First-principles data

r2SCAN meta-GGA gives Hf incorporated on the La sublattice (site 2 of 2) in La$_6$P$_5$S [C2/m] (1 of 18 replaced) (remark: doubtful) a DOS within ~0.4 eV of E$_F$ of 0.241 states/eV per atom.
rev-vdW-DF2 gives MgIrZn2O6 [R3] a DOS within ~0.4 eV of E$_F$ of 0.544 states/eV per atom.
r2SCAN meta-GGA gives tungsten a DOS within ~0.4 eV of E$_F$ of 0.426 states/eV per atom, a Voigt–Reuss–Hill shear modulus of 160.3 GPa, an E$_{Hill}$ of 412.3 GPa, an elastic stiffness constant C$_{11}$ of 552.5 GPa, an elastic stiffness constant C$_{12}$ of 205.0 GPa and an elastic stiffness constant C$_{44}$ of 151.9 GPa. In experiments on it, the shear modulus is 150 GPa (soft), the Young's modulus is 410 GPa (bcc, 293 K), the C11 is 501 GPa (bcc, single crystal, 298 K), the C12 is 198 GPa (bcc, single crystal, 298 K) and the C44 is 161 GPa (bcc, single crystal, 298 K).
r2SCAN meta-GGA gives P incorporated on the C sublattice (next to 3 Ta and 3 V) in C$_2$NbTaV [R3m] (1 of 14 replaced) a DOS within ~0.4 eV of E$_F$ of 0.454 states/eV per atom.